GaPdY₂ (Fm-3m), (110) surface, film thickness 12.4 Å by rMS-RPBEl -> vacuum work function 3.25 eV
1T-platinum disulfide, zinc-for-platinum substitution, 1/9 substitution by vdW-DF-cx (remark: doubtful) -> computed widest band gap in the vicinity of the Fermi level 0.262 eV; vs experiment: undoped PtS2 (P-3m1): band gap 0.95 eV
TaBi₃O₇ (C222₁), titanium-for-tantalum substitution, 1/4 substitution by HSE06 (remark: doubtful: it includes the strain energy of another functional's geometry) -> substitutional energy 1.87 eV
MnGa2SbO8 (Cmmm), Zn substituting for Ga, 1 in 4 by HISS (remark: doubtful: the cell isn't fully relaxed) -> electronic density of states near the Fermi level (within about 0.4 eV) 0.055 states/eV per atom, spin polarization around the Fermi energy 100 %, total spin moment per cell 3 Bohr magnetons, highest spin moment of any atom 2.763 Bohr magnetons
CaRbSb (P4/nmm), (100) surface, film thickness 13.3 Å by PET-OMAD-S (machine-learned potential) -> surface energy σ 0.43 J/m2
D024 Pt₃Ti, (0001) surface, film thickness 6.7 Å by HSEsol -> electronic density of states near the Fermi level (within about 0.2 eV) 0.543 states/eV per atom
CuSbTe (P2₁3) by mBEEF -> electronic density of states near the Fermi level (within about 0.4 eV) 0.492 states/eV per atom
Cu₃CaO₄ (Cmmm), yttrium-for-calcium substitution, 1/4 substitution by PBEsol (remark: doubtful: the moment doesn't fit the electron count, so bands are partly filled on this k-mesh) -> electronic density of states near the Fermi level (within about 0.4 eV) 0.347 states/eV per atom, spin polarization around the Fermi energy -1.10 %, total spin moment per cell 1.331 Bohr magnetons, highest spin moment of any atom 0.195 Bohr magnetons
Cu₃Co (C2/m), (010) surface, film thickness 6.1 Å by WC -> magnetic moment 0.41 μB/atom
Y4ScSb5 (I4/m), (100) surface, 14.4 Å film by HSE06 -> computed bandgap 0.00 eV
HfZrN2O (I4mm), neutral O vacancy, 25-atom cell, from the pure elements by HSE06 (remark: doubtful: it includes the strain energy of another functional's geometry) -> defect formation energy 6.66 eV
Nb₂Zr₂Hf₃N₇ (R3m), bismuth-for-niobium substitution (site 2 of 2), x_Bi = 25% by r2SCAN -> electronic density of states near the Fermi level (within about 0.4 eV) 0.321 states/eV per atom